First-principles data

When orthorhombic MgVF4 in Cmmm (at T = 600 K) is calculated with r2SCAN+U, the frequency at which the normalised accumulated lattice thermal conductivity reaches 50% is 124 1/cm and the frequency at which the normalised accumulated lattice thermal conductivity reaches 90% is 281 1/cm. When rhombohedral TlPrTe2 in R-3m is calculated with HSE06, the Seebeck coefficient α at 600 K without doping is 291 uV/K and the Seebeck coefficient α at 900 K without doping is 177 uV/K. We ran r²SCAN on monoclinic Ca3CuIrO6 in C2/c and found that its root-mean-square displacement of calcium atoms along a at 298 K is 0.083 angstrom, its root-mean-square displacement of calcium atoms along b at 298 K is 0.084 angstrom, its √⟨u_c²⟩ of Ca at 298 K is 0.080 angstrom, its root-mean-square displacement of copper atoms along a at 298 K is 0.075 angstrom, its root-mean-square displacement of copper atoms along b at 298 K is 0.095 angstrom and its √⟨u_c²⟩ of Cu at 298 K is 0.072 angstrom. We ran r2SCAN+rVV10 on rhombohedral SnGeO3 in R-3 (at T = 600 K) and found that its phonon frequency below which 50% of the heat is carried for a grain size of 100 nm is 65 1/cm and its phonon frequency below which 90% of the heat is carried for a grain size of 100 nm is 221 1/cm. When YCuSb2 in P4/nmm is calculated with r²SCAN, the λep is 0.43, the partial λ of the lowest three phonon branches relative to λ_tot is 31 %, the Tc is 0.28 K, the superconducting Tc from anisotropic theory is 0.46 K, the Tc (McMillan) is 0.35 K and the Allen-Dynes superconducting critical temperature is 0.35 K. We ran r2SCAN+rVV10 and r2SCAN on skutterudite Sn3Ir2Te3 in R-3 and found that its Frohlich constant for electrons is 0.224, its Eb (electron polaron) is 4.5 meV, its conduction-band polaron mass is 0.26 m_0, its Fröhlich polaron coupling constant for holes is 0.155, its hole-polaron binding energy Eb is 3.1 meV and its hole-polaron mass m_pol is 0.12 m_0. When orthorhombic Ba2LaAlS5 in Cmc21 is calculated with r2SCAN and r2SCAN+rVV10 (remark: signs depend on the cell's orientation), the ionic contribution to the electro-optic coefficient r23 is -1.12 pm/V, the ionic contribution to the electro-optic coefficient r42 is -0.85 pm/V, the ionic contribution to the electro-optic coefficient r33 is -0.33 pm/V, the ionic contribution to the electro-optic coefficient r13 is 0.12 pm/V and the ionic contribution to the electro-optic coefficient r51 is 0.05 pm/V. We ran r²SCAN on monoclinic Fe2AsP3 in Pm (remark: signs depend on the cell's orientation) and found that its e11 is -0.09 C/m2, its e12 is 0.02 C/m2, its e13 is 0.02 C/m2, its e15 is 0.00 C/m2, its e24 is -0.09 C/m2 and its e26 is -0.05 C/m2. We ran r²SCAN on ZnGeAsP in I212121 and found that its static k value is 13.4. When rhombohedral MnCr2SnO6 in R3 is calculated with r2SCAN+U (remark: without LO-TO splitting), the highest Γ-point phonon frequency is 655 1/cm. We ran r2SCAN+U on orthorhombic Ba4FeTaO8 in Cmmm and found that its Ba-projected mean phonon frequency is 109 1/cm, its Fe-projected mean phonon frequency is 229 1/cm, its Ta-projected mean phonon frequency is 181 1/cm and its O-projected mean phonon frequency is 361 1/cm. When monoclinic KGdGeS4 in P21 is calculated with r2SCAN+rVV10, the magnetic moment is 0.00 μB/atom. When electrons in orthorhombic C3H4AgN3 in Pna21 is calculated with HSE06 with spin–orbit coupling, the S at carrier concentration 1e+18 cm⁻³ and T = 600 K is -720 uV/K, the S at carrier concentration 1e+19 cm⁻³ and T = 600 K is -522 uV/K, the S at carrier concentration 1e+20 cm⁻³ and T = 600 K is -326 uV/K and the S at carrier concentration 1e+21 cm⁻³ and T = 600 K is -140 uV/K. We ran r²SCAN on monoclinic Zn2(BO3)(OH) in P21 and found that its largest linear electro-optic coefficient is 1.63 pm/V, its maximum electro-optic figure of merit n³r is 7.78 pm/V and its maximum electro-optic figure of merit n³r/ε (ε along the field) is 1.37 pm/V. We ran r2SCAN with spin–orbit coupling on electrons in cubic Sr6SnO8 in Fm-3m and found that its S at carrier concentration 1e+18 cm⁻³ and T = 900 K is -520 uV/K, its S at carrier concentration 1e+19 cm⁻³ and T = 900 K is -324 uV/K and its S at carrier concentration 1e+20 cm⁻³ and T = 900 K is -145 uV/K. We ran r²SCAN on orthorhombic BaTi4O9 in Pmmn (at T = 300 K) and found that its third- to second-order force ratio F3/F2 in percent at classical thermal displacements is 15, its 4ph percentage of the scattering rate of heat-carrying modes is 10 and its percentage contribution of tunneling to thermal conductivity is 29. We ran r2SCAN+U on monoclinic LuWO4 in P2/c and found that its closest W–O contact distance is 1.86 angstrom and its closest Lu–O contact distance is 2.24 angstrom. We ran HSE06 with spin–orbit coupling on electrons in pseudobrookite-type Sc2TiO5 and found that its peak τ-scaled power factor σS²/τ at room temperature is 25 ×10¹⁰ W/(m K² s), its peak τ-scaled power factor σS²/τ at 600 K is 33 ×10¹⁰ W/(m K² s) and its peak τ-scaled power factor σS²/τ at 900 K is 32 ×10¹⁰ W/(m K² s). When YOF in Pnma is calculated with r²SCAN, the rms vibrational amplitude of yttrium along a single axis at T = 0 K is 0.034 angstrom, the rms vibrational amplitude of oxygen along a single axis at T = 0 K is 0.053 angstrom and the rms vibrational amplitude of fluorine along a single axis at T = 0 K is 0.065 angstrom. When rhombohedral CdGa4As4Se in R3m is calculated with r²SCAN, the largest longitudinal piezoelectric stress constant is 0.16 C/m2, the maximum longitudinal piezoelectric coefficient d33* is 1.5 pC/N, the maximum shear piezoelectric charge constant is 2.8 pC/N, the magnitude of dh is 0.3 pC/N, the max. longitudinal piezo voltage constant g is 13.0 mV m/N and the maximum thickness-mode electromechanical coupling coefficient k_t² is 0.1 %. We ran r²SCAN on β-GaAlO3 and found that its phonon cutoff frequency is 851 1/cm, its maximum longitudinal phonon frequency at the Gamma point is 851 1/cm, its mean phonon frequency is 446 1/cm, its Debye temperature θD from the average phonon frequency is 856 K, its largest phonon band gap is 0 1/cm and its ZPVE is 83.0 meV per atom. When InAlSb2 in P-4m2 is calculated with r2SCAN and r2SCAN+rVV10, the ωLO,max is 322 1/cm. We ran HSE06 on alpha-LaS2 in P21/c and found that its clamped-ion dielectric permittivity ε(∞) is 7.02, its n is 2.65, its optical birefringence is 0.215, its sub-bandgap reflectance is 0.204 and its electronic polarisability is 11.2 Å³ per formula unit. We ran r²SCAN on tetragonal Cu2InAlS4 in I-42m (at T = 600 K) and found that its frequency at which the normalised accumulated lattice thermal conductivity reaches 50% is 31 1/cm and its frequency at which the normalised accumulated lattice thermal conductivity reaches 90% is 63 1/cm. When Al5As3Se3 in Pmm2 (at 600 K) is calculated with r²SCAN, the median group velocity of heat-carrying phonons along the direction of highest thermal conductivity is 2.0 km s⁻¹ and the median lifetime of phonons carrying heat along the best-conducting direction is 14 ps. When PdSe2 in C2/c is calculated with HSE06 with spin–orbit coupling, the intrinsic S(600 K) along the σ_max axis is -395 uV/K, the intrinsic S(900 K) along the σ_max axis is -281 uV/K, the intrinsic thermopower along the second most conductive direction at 600 K is -9 uV/K, the intrinsic thermopower along the second most conductive direction at 900 K is -11 uV/K, the thermoelectric power of the undoped crystal along its least conducting principal axis at 600 K is -130 uV/K and the thermoelectric power of the undoped crystal along its least conducting principal axis at 900 K is -117 uV/K. When monoclinic NiV2O6 in C2/m (at T = 300 K) is calculated with r2SCAN+U, the median mean free path (MFP) of heat-conducting phonons is 11 nm, the median heat-carrier speed is 3.4 km s⁻¹ and the median phonon scattering time for heat-carrying modes is 3.0 ps. When orthorhombic BaAu2SnSe4 in I222 (at T = 300 K) is calculated with r2SCAN+rVV10, the median group velocity vg of the heat carriers in the most thermally resistive direction is 0.76 km s⁻¹ and the median relaxation time of heat-carrying phonons along the lowest-κ direction is 11 ps. When Sn2SeS3 in Cm is calculated with r2SCAN+rVV10 and r2SCAN, the Fröhlich polaron coupling constant for holes is 1.30, the hole-polaron binding energy Eb is 44 meV, the hole-polaron mass m_pol is 0.97 m_0 and the mean longitudinal optical phonon energy is 34 meV. When cubic Si3As4 in P-43m is calculated with r²SCAN, the largest linear electro-optic coefficient is 4.32 pm/V, the maximum electro-optic figure of merit n³r is 212 pm/V, the maximum electro-optic figure of merit n³r/ε (ε along the field) is 14.6 pm/V and the n is 3.661. When holes in triclinic N2O4 in P-1 is calculated with HSE06 with spin–orbit coupling, the peak τ-scaled power factor σS²/τ at room temperature is 24 ×10¹⁰ W/(m K² s), the peak τ-scaled power factor σS²/τ at 600 K is 47 ×10¹⁰ W/(m K² s) and the peak τ-scaled power factor σS²/τ at 900 K is 63 ×10¹⁰ W/(m K² s). When PbSnTe2 in R3m is calculated with r2SCAN+rVV10, the specific heat at constant volume at 298 K is 0.169 J/(g K).